Simulation summary

When a (010) slab of orthorhombic YF3 (space group Pnma, orthorhombic) (F-terminated, with YF beneath, from the bulk band edges) is calculated with HSE06, the ionisation energy is 10.78 eV.

We ran r2SCAN+rVV10 on a (001) slab of C12H12Cl4Cu2N6 (space group C2/c, monoclinic) (H-terminated, with CH, H (out of CuH), C (out of C2H), C, Cl, N, C (out of CCl), CH (out of C2H), Cu (out of CuH), C and NH2Cl beneath, from the bulk band edges) and found that its ionisation energy is 5.16 eV.